Computed values

r2SCAN run on niobium nickel silicide (NbNiSi2) (Pnma, no. 62) finished: shear modulus = 71 GPa, Young's modulus E = 187 GPa